Computed values

According to rev-vdW-DF2, solid Mn(tmeda)(C4H14NSi2)2 (C4H14NSi2 has SMILES C[SiH](C)[N-][SiH](C)C) (molecular crystal, space group P21/c, 4 formula units per primitive cell) has a mean r(Mn–N) of 2.157 Å, a closest approach of carbon atoms in different molecules of 3.26 Å, a closest approach of hydrogen atoms in different molecules of 2.16 Å and a closest intermolecular C···H contact of 2.87 Å.